At the r²SCAN level, GeTa(PO4)3 (space group R3c) shows an electrons per atom (filled shells, Ge 4s) of 0.5, a band centre from the valence band top (filled shells, Ge 4s) of -9.98 eV, an electrons per atom (filled shells, Ge 4p) of 1.0, a band centre from the valence band top (filled shells, Ge 4p) of -6.73 eV, an electrons per atom (filled shells, Ta 5d) of 2.3 and a band centre from the valence band top (filled shells, Ta 5d) of -4.80 eV.
According to r²SCAN, YHfCu10 (space group Pmmm) has an electrons per atom (filled shells, Y 4d) of 2.3, a band centre from the Fermi level (filled shells, Y 4d) of -2.82 eV, an electrons per atom (filled shells, Hf 5d) of 3.1, a band centre from the Fermi level (filled shells, Hf 5d) of -2.66 eV, an electrons per atom (filled shells, Cu 3d) of 9.7 and a band centre from the Fermi level (filled shells, Cu 3d) of -3.30 eV.
At the r²SCAN level, Sc2CoNiAl (space group Imm2) shows an electrons per atom (filled shells, Sc 3d) of 1.9, a band centre from the Fermi level (filled shells, Sc 3d) of -2.00 eV, an electrons per atom (filled shells, Co 3d) of 8.0, a band centre from the Fermi level (filled shells, Co 3d) of -1.55 eV, an electrons per atom (filled shells, Ni 3d) of 8.9 and a band centre from the Fermi level (filled shells, Ni 3d) of -2.25 eV.
At the r²SCAN level, Mg2PdCuGa4 (space group Amm2) shows an electrons per atom (filled shells, Pd 4d) of 9.3, a band centre from the Fermi level (filled shells, Pd 4d) of -3.98 eV, an electrons per atom (filled shells, Cu 3d) of 9.7, a band centre from the Fermi level (filled shells, Cu 3d) of -3.81 eV, an electrons per atom (filled shells, Ga 4s) of 1.2 and a band centre from the Fermi level (filled shells, Ga 4s) of -6.65 eV.
According to r²SCAN, Pa2Os2In (space group P4/mbm) has an electrons per atom (filled shells, Pa 6d) of 3.1, a band centre from the Fermi level (filled shells, Pa 6d) of -3.04 eV, an electrons per atom (filled shells, Pa 5f) of 1.7, a band centre from the Fermi level (filled shells, Pa 5f) of -1.48 eV, an electrons per atom (filled shells, Os 5d) of 6.8 and a band centre from the Fermi level (filled shells, Os 5d) of -2.49 eV.
According to r2SCAN+rVV10, (NH4)2C2O4·H2O (space group P21212) has an electrons per atom (filled shells, N 2p) of 4.3 and a band centre from the valence band top (filled shells, N 2p) of -6.77 eV.
At the r2SCAN+rVV10 level, C17H15NO4 (space group P1) shows an electrons per atom (filled shells, N 2p) of 1.9 and a band centre from the valence band top (filled shells, N 2p) of -7.68 eV.
According to r²SCAN, Tl4UO2(PO4)2 (space group P42/nmc) has an electrons per atom (filled shells, Tl 6s) of 1.8, a band centre from the valence band top (filled shells, Tl 6s) of -2.76 eV, an electrons per atom (filled shells, Tl 6p) of 0.5, a band centre from the valence band top (filled shells, Tl 6p) of -3.26 eV, an electrons per atom (filled shells, U 6d) of 1.7 and a band centre from the valence band top (filled shells, U 6d) of -4.00 eV.
According to r²SCAN, BiRhTeO6 (space group P-31c) has an electrons per atom (filled shells, Te 5s) of 0.8, a band centre from the valence band top (filled shells, Te 5s) of -10.61 eV, an electrons per atom (filled shells, Te 5p) of 1.3, a band centre from the valence band top (filled shells, Te 5p) of -6.85 eV, an electrons per atom (filled shells, O 2p) of 5.0 and a band centre from the valence band top (filled shells, O 2p) of -4.19 eV.
At the r²SCAN level, Y3RhSn3 (space group C2/m) shows an electrons per atom (filled shells, Sn 5p) of 2.9 and a band centre from the Fermi level (filled shells, Sn 5p) of -2.57 eV.
According to r²SCAN, RbCuS4 (space group P212121) has an electrons per atom (filled shells, Rb 4p) of 6.0, a band centre from the valence band top (filled shells, Rb 4p) of -11.03 eV, an electrons per atom (filled shells, Cu 3d) of 9.7, a band centre from the valence band top (filled shells, Cu 3d) of -1.86 eV, an electrons per atom (filled shells, S 3p) of 4.4 and a band centre from the valence band top (filled shells, S 3p) of -3.76 eV.
At the r²SCAN level, LaZr4S8 (space group R-3m) shows an electrons per atom (filled shells, La 5d) of 1.8, an electrons per atom (filled shells, La 4f) of 0.3, a band centre from the Fermi level (filled shells, La 4f) of -2.65 eV, an electrons per atom (filled shells, Zr 4d) of 2.8, an electrons per atom (filled shells, S 3p) of 4.6 and a band centre from the Fermi level (filled shells, S 3p) of -4.13 eV.
At the r2SCAN+rVV10 level, MnCr2VTe6 (space group R3) shows an electrons per atom (filled shells, Te 5s) of 1.8, a band centre from the Fermi level (filled shells, Te 5s) of -11.37 eV, an electrons per atom (filled shells, Te 5p) of 4.5 and a band centre from the Fermi level (filled shells, Te 5p) of -2.99 eV.
According to r2SCAN+rVV10, C20H44Li2N4 (space group P-1) has an electrons per atom (filled shells, C 2p) of 3.0, a band centre from the valence band top (filled shells, C 2p) of -6.35 eV, an electrons per atom (filled shells, N 2p) of 3.7, a band centre from the valence band top (filled shells, N 2p) of -4.18 eV, an electrons per atom (filled shells, H 1s) of 0.7 and a band centre from the valence band top (filled shells, H 1s) of -6.33 eV.
At the r²SCAN level, AgTaMoO6 (space group P-31c) shows an electrons per atom (filled shells, Ag 4d) of 9.8, a band centre from the valence band top (filled shells, Ag 4d) of -1.52 eV, an electrons per atom (filled shells, Ta 5d) of 2.3, a band centre from the valence band top (filled shells, Ta 5d) of -5.16 eV, an electrons per atom (filled shells, Mo 4d) of 3.3 and a band centre from the valence band top (filled shells, Mo 4d) of -5.66 eV.
At the r²SCAN level, ScNb3Se6 (space group P63/mcm) shows an electrons per atom (filled shells, Sc 3d) of 1.7, an electrons per atom (filled shells, Nb 4d) of 4.2, a band centre from the valence band top (filled shells, Nb 4d) of -3.13 eV, an electrons per atom (filled shells, Se 4p) of 4.4 and a band centre from the valence band top (filled shells, Se 4p) of -4.18 eV.
According to r2SCAN+U+rVV10, Cs2MnSnBr6 (space group Fm-3m) has an electrons per atom (filled shells, Cs 5p) of 6.0, a band centre from the valence band top (filled shells, Cs 5p) of -7.88 eV, an electrons per atom (filled shells, Mn 3d) of 5.2, a band centre from the valence band top (filled shells, Mn 3d) of -3.95 eV, an electrons per atom (filled shells, Sn 5s) of 1.9 and a band centre from the valence band top (filled shells, Sn 5s) of -5.19 eV.
According to r2SCAN+rVV10, C12H21N2NaS (space group P-1) has an electrons per atom (filled shells, C 2p) of 2.9, a band centre from the valence band top (filled shells, C 2p) of -5.70 eV, an electrons per atom (filled shells, N 2p) of 3.2, a band centre from the valence band top (filled shells, N 2p) of -4.46 eV, an electrons per atom (filled shells, H 1s) of 0.7 and a band centre from the valence band top (filled shells, H 1s) of -6.04 eV.
At the r²SCAN level, NaGd2OsO6 (space group P21/c) shows an electrons per atom (filled shells, Gd 5d) of 1.2, a band centre from the valence band top (filled shells, Gd 5d) of -3.98 eV, an electrons per atom (filled shells, Gd 4f) of 7.1, a band centre from the valence band top (filled shells, Gd 4f) of -3.75 eV, an electrons per atom (filled shells, Os 5d) of 5.2 and a band centre from the valence band top (filled shells, Os 5d) of -4.40 eV.
According to r²SCAN, CaAu5Ga2 (space group Immm) has an electrons per atom (filled shells, Au 5d) of 9.7, a band centre from the Fermi level (filled shells, Au 5d) of -4.71 eV, an electrons per atom (filled shells, Ga 4s) of 1.4, a band centre from the Fermi level (filled shells, Ga 4s) of -6.75 eV, an electrons per atom (filled shells, Ga 4p) of 2.5 and a band centre from the Fermi level (filled shells, Ga 4p) of -3.58 eV.
According to r²SCAN, CaTi2N3 (space group Immm) has an electrons per atom (filled shells, Ti 3d) of 2.4, a band centre from the Fermi level (filled shells, Ti 3d) of -4.05 eV, an electrons per atom (filled shells, N 2p) of 4.3 and a band centre from the Fermi level (filled shells, N 2p) of -4.34 eV.
According to r²SCAN, La2Rh5Ga2Sn (space group P4/mbm) has an electrons per atom (filled shells, Sn 5p) of 2.7 and a band centre from the Fermi level (filled shells, Sn 5p) of -3.16 eV.
At the r2SCAN+U level, Sr2CuO2F2 (space group I4/mmm) shows an electrons per atom (filled shells, Cu 3d) of 9.2, a band centre from the valence band top (filled shells, Cu 3d) of -3.75 eV, an electrons per atom (filled shells, O 2p) of 5.3, a band centre from the valence band top (filled shells, O 2p) of -2.68 eV, an electrons per atom (filled shells, F 2p) of 5.8 and a band centre from the valence band top (filled shells, F 2p) of -4.87 eV.
According to r²SCAN, Rh2SnBi (space group Pmc21) has an electrons per atom (filled shells, Bi 6s) of 1.7, a band centre from the Fermi level (filled shells, Bi 6s) of -11.51 eV, an electrons per atom (filled shells, Bi 6p) of 3.0 and a band centre from the Fermi level (filled shells, Bi 6p) of -3.71 eV.
According to r²SCAN, Ba2Rh3AgSn4 (space group P-4m2) has an electrons per atom (filled shells, Ba 5p) of 6.0, a band centre from the Fermi level (filled shells, Ba 5p) of -13.34 eV, an electrons per atom (filled shells, Rh 4d) of 8.6, a band centre from the Fermi level (filled shells, Rh 4d) of -2.02 eV, an electrons per atom (filled shells, Ag 4d) of 9.8 and a band centre from the Fermi level (filled shells, Ag 4d) of -5.32 eV.
According to r²SCAN, IrPtCuGa (space group F-43m) has an electrons per atom (filled shells, Ir 5d) of 8.2, a band centre from the Fermi level (filled shells, Ir 5d) of -2.69 eV, an electrons per atom (filled shells, Pt 5d) of 9.0, a band centre from the Fermi level (filled shells, Pt 5d) of -3.75 eV, an electrons per atom (filled shells, Cu 3d) of 9.7 and a band centre from the Fermi level (filled shells, Cu 3d) of -2.54 eV.
At the r2SCAN+U+rVV10 level, FeBrCl2 (space group Imma) shows an electrons per atom (filled shells, Fe 3d) of 5.9, a band centre from the valence band top (filled shells, Fe 3d) of -6.29 eV, an electrons per atom (filled shells, Br 4p) of 5.4, a band centre from the valence band top (filled shells, Br 4p) of -1.88 eV, an electrons per atom (filled shells, Cl 3p) of 5.5 and a band centre from the valence band top (filled shells, Cl 3p) of -2.98 eV.
According to r²SCAN, Ni6Rh2Pt (space group C2/m) has an electrons per atom (filled shells, Ni 3d) of 8.7, a band centre from the Fermi level (filled shells, Ni 3d) of -2.29 eV, an electrons per atom (filled shells, Rh 4d) of 8.3, a band centre from the Fermi level (filled shells, Rh 4d) of -3.03 eV, an electrons per atom (filled shells, Pt 5d) of 9.0 and a band centre from the Fermi level (filled shells, Pt 5d) of -3.88 eV.
According to r²SCAN, SrPb2PtO6 (space group P21/c) has an electrons per atom (filled shells, Pb 6s) of 1.6, a band centre from the Fermi level (filled shells, Pb 6s) of -6.84 eV, an electrons per atom (filled shells, Pb 6p) of 1.0, a band centre from the Fermi level (filled shells, Pb 6p) of -3.92 eV, an electrons per atom (filled shells, Pt 5d) of 7.4 and a band centre from the Fermi level (filled shells, Pt 5d) of -4.52 eV.
At the r²SCAN level, SrCa2LaCu (space group P4/mmm) shows an electrons per atom (filled shells, La 5d) of 2.8, a band centre from the Fermi level (filled shells, La 5d) of -1.12 eV, an electrons per atom (filled shells, La 4f) of 0.1, a band centre from the Fermi level (filled shells, La 4f) of -1.35 eV, an electrons per atom (filled shells, Cu 3d) of 9.7 and a band centre from the Fermi level (filled shells, Cu 3d) of -3.54 eV.
According to r²SCAN, Ti6VIn (space group R-3m) has an electrons per atom (filled shells, In 5p) of 3.0 and a band centre from the Fermi level (filled shells, In 5p) of -2.43 eV.
According to r²SCAN, SrPtSeO6 (space group P312) has an electrons per atom (filled shells, Pt 5d) of 7.6, a band centre from the valence band top (filled shells, Pt 5d) of -3.55 eV, an electrons per atom (filled shells, Se 4p) of 1.4, a band centre from the valence band top (filled shells, Se 4p) of -6.92 eV, an electrons per atom (filled shells, O 2p) of 4.9 and a band centre from the valence band top (filled shells, O 2p) of -3.39 eV.